Simulation summary

a mean-field microkinetic model on rev-vdW-DF2 (worse than guessing on published processes) predicts that thermal ALD of NiSi on Ni/Si-terminated NiSi(010) (axes b < a < c) from Ni(acac)2, then SiH3N(CH3)2 (doses: 10 Pa for 2 s then 100 Pa for 10 s, with 5 s purges, acac: acetylacetonate) (remark: this model missed its lab check; the precursor already loosens a ligand as it lands; the model has no sink for the precursor's carbon, so any that stays limits growth; saturation is unsure, as dense layers rebuild the surface; no growth of NiSi, with solid SiO2 favoured; that may be false, as this functional puts deposition too far uphill) has a net GPC (Ni, 100 °C) of 0.00 atoms/nm², a net GPC (Si, 100 °C) of 0.00 atoms/nm², a net GPC (Ni, 400 °C) of 0.00 atoms/nm² and a net GPC (Si, 400 °C) of 0.00 atoms/nm².
a mean-field microkinetic model on rev-vdW-DF2 (worse than guessing on published processes) predicts that thermal ALD of Ni on Ni(111) from Ni(acac)2, then H2 (doses: 10 Pa for 2 s then 100 Pa for 10 s, with 5 s purges, acac: acetylacetonate) (remark: this model missed its lab check; may miss an oxide, with no Hubbard U; the model has no sink for the precursor's carbon, so any that stays limits growth; self-limited growth) has a net GPC (Ni, 300 °C) of 1.6 atoms/nm² and a net GPC (Ni, 400 °C) of 1.6 atoms/nm².
a mean-field microkinetic model on r2SCAN+rVV10//rev-vdW-DF2 (worse than guessing on published processes) predicts that thermal ALD of NiSi2 on its own Si-terminated (111) surface, Ni(EtCp)2 then SiH3Cl (doses: 10 Pa for 2 s then 100 Pa for 10 s, with 5 s purges) (remark: this model missed its lab check; growth from the precursor alone may be false; the model has no sink for the precursor's carbon, so any that stays limits growth; saturation is unsure, as dense layers rebuild the surface; no growth of NiSi2; that may be false, as this functional puts deposition too far uphill; not yet steady) has a net GPC (Ni, 200 °C) of 0.011 atoms/nm² and a net GPC (Si, 200 °C) of 0.00 atoms/nm².